DFT results

- Pd3AuSn, (001) slab, about 9 Å thick (on the ordered crystal's own axes), with Ag for the outermost Sn: GGA-PBEsol electron work function 5.2 eV
- Pd6Cu2Ge (space group C2/m): GGA-PBEsol Debye temperature Θ_D from the average sound velocity 316.2 K
- triclinic Zr2Mo2C3 (space group P-1), chlorine-on-carbon substitution (next to 3 Mo and 3 Zr), 1 in 15: HISS DOS near E_F (about ±0.4 eV) 0.300 states/eV per atom
- orthorhombic Nb2WMo3 (010) surface (space group Cmmm), 6.7 Å film: HSE (remark: doubtful: it includes the strain energy of another functional's geometry) surface energy per unit area 3.3 J/m^2
- monoclinic HgSn3SbAs (100) surface (space group P21/m), 8.7 Å film: r2SCAN+SOC DOS near E_F (about ±0.2 eV) 0.348 states/eV per atom
- monoclinic La3RuSn (010) surface (space group P21/m), 10.9 Å film: vdW-DF-C09 electron work function 1.6 eV
- LaCuS2 (space group P3m1): GGA-PBEsol ΔE_f -1.4 eV/atom
- monoclinic Mg2Y3Au3Zn (space group Cm), neutral yttrium antisite on the magnesium site, 27-atom cell, from the pure elements: SevenNet-l3i5 (machine-learned potential) energy of formation 0.4 eV
- CsLi2Sb (space group Pmmn), (100) surface, 14.3 Å film: HISS+SOC theoretical band gap 1.7 eV
- orthorhombic Au12AgIn3 (space group Amm2), neutral indium antisite on the gold site (site 2 of 6), 32-atom cell, from the pure elements: WC (remark: doubtful: it includes the strain energy of another functional's geometry) energy of formation -0.1 eV
- FeCo2Ni5 (space group Cmmm): r²SCAN Poisson's ratio ν_H in the Hill approximation 0.324, polycrystalline longitudinal elastic wave velocity v_l 5.996 km s⁻¹, transverse acoustic velocity v_T in polycrystalline form 3.061 km s⁻¹, Debye temperature Θ_D from the average sound velocity 462.6 K
- fergusonite GdNbO4, nitrogen-on-oxygen substitution (3-fold site), 1 in 16: r²SCAN largest atomic spin magnetic moment 6.752 Bohr magnetons
- tetragonal GaAl4N5 (100) surface (space group I-4), 7.0 Å film: TASK EA 4.2 eV
- hexagonal Mg3Ir2CuIn3 (space group P-62m), calcium-on-magnesium substitution, 1 in 9: r²SCAN ΔE_sub -0.1 eV
- Sr4Bi2O (space group I4mm), (100) surface, 7.5 Å film: DFT-LDA (remark: doubtful: it includes the strain energy of another functional's geometry) surface energy per unit area 0.9 J/m^2
- GeSi11 (space group R3), neutral Si-on-Ge antisite, 48-atom cell: DD-RSH-CAM theoretical largest E_g near the Fermi energy 0.879 eV, theoretical occupied-unoccupied gap 0.879 eV